DFT results

Formula & Symmetry & System & Functional & Remark & Formation enthalpy [eV/atom] \\
\hline
PbSnSSe & R-3m & - & rMS-RPBEl & doubtful: it includes the strain energy of another functional's geometry & -0.36 \\
Pb₈SeS₅Te₂ & Fmm2, orthorhombic & - & HSE06 hybrid DFT & - & -0.50 \\
AgP₂F₁₂ & P1̄, triclinic & 2D form, 1 layer & PET-MAD-S 1.6 (machine-learned potential) & doubtful: it includes the strain energy of another functional's geometry & -2.46 \\
AgAuZr₄ & P4/mmm, tetragonal & - & optB86b-vdW & doubtful: it includes the strain energy of another functional's geometry & -0.28 \\